Crystal, Case, Functional, Remark, Result
bare copper(100), "reaction [C4H9S]* + Hf(NMe2)4 → NMe2* + [C4H9S]Hf(NMe2)3* (Hf(NMe2)4 = tetrakis(dimethylamido)hafnium) at a full inhibitor layer of butanethiol (bound by BuSH → C4H9S* + ½ H2; 5.9 per nm²), 1.01 nm² supercell, gas pressure 10 Pa", transition-state theory on rev-vdW-DF2//r2SCAN+rVV10, "not checked against measurements; a higher saddle may lie on the way; a product has no bond to the surface, and might desorb; a surface atom is drawn up, over an unknown barrier; an inhibitor lifts off the surface, over an unknown barrier; from a constrained structure, not a true saddle; includes a rearrangement of the surface; the product can fall back, so it assumes a further step that takes 1 s; the separated products may be too high; the top may be a constrained point on the way into the layer; with estimated vibrations", "log10 of the net rate per site in s⁻¹, ignoring competing reactions (150 °C) -35.6; log10 of the net rate per site in s⁻¹, ignoring competing reactions (250 °C) -32.3; log10 of the net rate per site in s⁻¹, ignoring competing reactions (350 °C) -30.1"
bare TiN(100), "reaction C2H3O2* + H2 → AcOH + H* at a full inhibitor layer of acetic acid (bound by AcOH → C2H3O2* + ½ H2; 5.6 per nm²), 1.78 nm² cell", r2SCAN+rVV10, this method missed its lab check on layers' densities and losses, reaction energy (from the separated reactants to the adsorbed products) 1.04 eV; reaction energy (from the separated reactants to the separated products) 2.88 eV; desorption energy of the gaseous product 1.84 eV
monoclinic HfO2(-111) hydroxylated to 2.3 OH/nm² at terminal sites and 2.3 OH/nm² at bridging sites, "reaction [C4H9S]* + MoO2Cl2 → Cl* + [C4H9S]MoO2Cl at a full inhibitor layer of butanethiol (bound by BuSH + OH* → C4H9S* + H2O; 3.8 per nm²), 1.31 nm² supercell", r2SCAN+rVV10, not checked against measurements; in the adsorbed product the ligand only bridges to the surface, reaction energy (from the separated reactants to the adsorbed products) -1.30 eV
bare ruthenium(0001), "reaction HfCl4 → HfCl3* + Cl* at a full inhibitor layer of p-toluidine (bound by toluidine → C7H8N* + ½ H2; 1.9 per nm²), 1.57 nm² supercell, gas pressure 10 Pa", transition-state theory on rev-vdW-DF2//r2SCAN+rVV10, "not checked against measurements; an unconfirmed saddle; the inhibitors move aside, over an unknown barrier; the product can fall back, so it assumes a further step that takes 1 s; the top may be a constrained point on the way into the layer; with estimated vibrations", "log10 of the net rate per site in s⁻¹, ignoring competing reactions (150 °C) -1.2; log10 of the net rate per site in s⁻¹, ignoring competing reactions (250 °C) -3.5; log10 of the net rate per site in s⁻¹, ignoring competing reactions (350 °C) -5.0"
bare tungsten(110), "H2O adsorbed on a full inhibitor layer of diethyl sulfide (bound by Et2S → C2H5S* + C2H5*; 2.7 per nm²), 1.48 nm² supercell, gas pressure 10 Pa", transition-state theory on optB88-vdW//r2SCAN+rVV10, r2SCAN+rVV10 missed its lab check on layers' densities and losses; the reference surface relaxed to a lower form, "log10 of the equilibrium fractional coverage by the intact molecule, ignoring reactions (250 °C) -8.1"
"methylated amorphous SiO2 (a model of SiOCH), with 2.8 Si-CH3 and 1.4 OH per nm²", "bis(N,N'-diisopropylacetamidinato)cobalt adsorbed, 1.45 nm² cell", transition-state theory on HSE06-D3(BJ)//r2SCAN+rVV10, not checked against measurements; one patch of a glass that a learned potential made; the slab may have a lower form, Arrhenius activation energy of molecular desorption (250 °C) 1.11 eV; log10 of the rate constant of molecular desorption in s⁻¹ (150 °C) 7.0; log10 of the rate constant of molecular desorption in s⁻¹ (250 °C) 9.5; log10 of the rate constant of molecular desorption in s⁻¹ (350 °C) 11.2; log10 of the rate constant of molecular desorption in s⁻¹ (450 °C) 12.4
amorphous Al2O3 film surface with an areal OH density of 7.2/nm², "reaction [C2H5O]* + Mo(NtBu)2(NMe2)2 → NMe2* + [C2H5O]Mo(NtBu)2(NMe2) (Mo(NtBu)2(NMe2)2 = bis(tert-butylimido)bis(dimethylamido)molybdenum) at a full inhibitor layer of ethanol (bound by EtOH + OH* → C2H5O* + H2O; 5.4 per nm²), less one molecule per cell,, 1.11 nm² supercell, gas pressure 10 Pa", transition-state theory on optB88-vdW//r2SCAN+rVV10, "not checked against measurements; crowded by its periodic images; from a constrained structure, not a true saddle; one patch of a glass that a learned potential made; the constraint may raise the top; the slab has a lower form; with estimated vibrations", log10 of the rate constant of the reaction from the adsorbed state in s⁻¹ (250 °C) -7.8
amorphous MoO3 with 4.1 OH per nm² (a model of molybdenum's native oxide), "H2 adsorbed on a full inhibitor layer of bis(dimethylamino)dimethylsilane (bound by SiMe2(NMe2)2 + H* → SiC4H12N* + C2H7N; 2.0 per nm²), 1.46 nm² cell", r2SCAN+rVV10, one patch of a glass that a learned potential made, "change in the cell's dipole moment on adsorption (positive if its positive end points outward) 0.01 e Å; zero-point correction to the adsorption energy 0.06 eV; harmonic entropy of adsorption (250 °C, 1 bar) -80 J/(mol K)"